Computed values

crystal  space group  system  functional  result
AuNi2  P-3m1  with the lattice vectors of Rh2Au  DFT (PBEsol)  density of electronic states g(E) within roughly 0.2 eV on either side of the Fermi level 1.685 states/eV per atom; mean carrier speed at the Fermi energy 2.088 10⁵ m/s; spin polarization near the Fermi level -77.13 %; Voigt–Reuss–Hill shear modulus 32.60 GPa; Young's modulus (Voigt–Reuss–Hill average) 86.75 GPa; second-order elastic constant C11 179.9 GPa
SrCaNi4F12  C2/m  -  CHGNet 0.3.0 (machine-learned potential)  average volume per atom 13.8 Å^3/atom